4H-silicon carbide [P63mc, hexagonal], fluorine-for-carbon substitution adjacent to a carbon antisite on the silicon site, h site of Si, k site of C, net magnetization 0 μB in the +3 charge state and 1 μB in the +2 charge state, +3 charge state in a metastable structure by DD-r²SCAN (remark: such values missed their lab check) -> relaxation energy (charge +3, from the geometry of charge +2) 0.39 eV, Huang Rhys factor (charge +3, from the geometry of charge +2) 4.6, effective phonon energy (charge +3, along the +3/+2 configuration coordinate) 80 meV, relaxation energy (charge +2, from the geometry of charge +3) 0.37 eV, Huang Rhys factor (charge +2, from the geometry of charge +3) 4.4, effective phonon energy (charge +2, along the +3/+2 configuration coordinate) 77 meV
monoclinic hafnia, interstitial tungsten atom, N↑ − N↓ equivalent to 0 μB at q = +4 and 1 μB at q = +3 by DD-r²SCAN (remark: the spin is unsure; a lower electronic state was found; an unsure charge correction; such values missed their lab check) -> relaxation energy (charge +4, from the geometry of charge +3) 1.02 eV, Huang Rhys factor (charge +4, from the geometry of charge +3) 25, effective phonon energy (charge +4, along the +4/+3 configuration coordinate) 34 meV, relaxation energy (charge +3, from the geometry of charge +4) 1.01 eV, Huang Rhys factor (charge +3, from the geometry of charge +4) 26, effective phonon energy (charge +3, along the +4/+3 configuration coordinate) 32 meV
gallium(III) nitride, boron-for-gallium substitution adjacent to an arsenic-for-nitrogen substitution, N↑ − N↓ equivalent to 1 μB at q = +1 and 0 μB at q = 0 by HISS (remark: such values missed their lab check) -> relaxation energy (charge +1, from the geometry of charge 0) 0.70 eV, Huang Rhys factor (charge +1, from the geometry of charge 0) 14, effective phonon energy (charge +1, along the +1/0 configuration coordinate) 45 meV, relaxation energy (charge 0, from the geometry of charge +1) 0.90 eV, Huang Rhys factor (charge 0, from the geometry of charge +1) 14, effective phonon energy (charge 0, along the +1/0 configuration coordinate) 59 meV
beta-Ga2O3 [C2/m], Ca on Ga's site next to a vacancy of O, on the Ga site with 4 O neighbours at a mean 1.84 Å and the O site with 3 Ga neighbours at a mean 1.91 Å, net spin 1 μB at charge +2 and 0 μB at charge +1, in a metastable form at charge +1 by DD-r²SCAN (remark: such values missed their lab check) -> relaxation energy (charge +2, from the geometry of charge +1) 1.33 eV, Huang Rhys factor (charge +2, from the geometry of charge +1) 37, effective phonon energy (charge +2, along the +2/+1 configuration coordinate) 31 meV, relaxation energy (charge +1, from the geometry of charge +2) 1.51 eV, Huang Rhys factor (charge +1, from the geometry of charge +2) 36, effective phonon energy (charge +1, along the +2/+1 configuration coordinate) 37 meV
ordered GeSe0.25S0.75 [P-1, triclinic], niobium-for-germanium substitution, ordered compound, not a random alloy, Wyckoff site 2i, 3 × S at d_avg = 2.44 Å by r²SCAN+rVV10 with HSE06 band edges (remark: unreliable, as a larger cell changes the relaxation energy greatly) -> relaxation energy (electron capture at charge +1) 0.43 eV, mean phonon energy (electron capture at charge +1) 16 meV
germanium, nitrogen substitutional adjacent to a carbon substitutional, N↑ − N↓ equivalent to 1 μB at q = -2 and 0 μB at q = -3 by HSE06 (remark: it has rearranged away from the named sites; one charge is never the lowest (negative U); depends on the cell's size; such values missed their lab check) -> relaxation energy (charge -2, from the geometry of charge -3) 0.09 eV, Huang Rhys factor (charge -2, from the geometry of charge -3) 8.3, effective phonon energy (charge -2, along the -2/-3 configuration coordinate) 11 meV, relaxation energy (charge -3, from the geometry of charge -2) 0.12 eV, Huang Rhys factor (charge -3, from the geometry of charge -2) 10, effective phonon energy (charge -3, along the -2/-3 configuration coordinate) 11 meV
silicon, indium substitutional adjacent to a germanium substitutional, N↑ − N↓ equivalent to 1 μB at q = 0 and 0 μB at q = -1 by HISS (remark: from an extrapolated curve; such values missed their lab check) -> relaxation energy (charge 0, from the geometry of charge -1) 0.14 eV, Huang Rhys factor (charge 0, from the geometry of charge -1) 6.3
beta-silicon nitride, interstitial hydrogen atom adjacent to a titanium-for-silicon substitution, net spin moment: 1 μB for charge -2, 0 μB for charge -3, metastable defect configuration for charge -2 by r2SCAN (remark: the pair isn't bound at some charges; such values missed their lab check) -> relaxation energy (charge -2, from the geometry of charge -3) 1.33 eV, Huang Rhys factor (charge -2, from the geometry of charge -3) 26, effective phonon energy (charge -2, along the -2/-3 configuration coordinate) 45 meV, relaxation energy (charge -3, from the geometry of charge -2) 1.09 eV, Huang Rhys factor (charge -3, from the geometry of charge -2) 21, effective phonon energy (charge -3, along the -2/-3 configuration coordinate) 46 meV